{"compound": "ordered Al2Se1.5S1.5", "space_group": "Cm, No. 8", "method": "LDA", "remark": "doubtful: it includes the strain energy of another functional's geometry", "formation energy [eV per atom]": -1.00}
{"compound": "In2Ga3P2Sb3", "space_group": "R3m", "method": "PET-OMAD-S (machine-learned potential)", "formation energy [eV per atom]": -0.12}
{"compound": "Na2SnCl4F2", "space_group": "C2/m, No. 12", "method": "HSE06", "formation energy [eV per atom]": -1.86}
{"compound": "RbSrIrH6", "space_group": "F-43m, No. 216", "method": "PBEsol", "formation energy [eV per atom]": -0.54}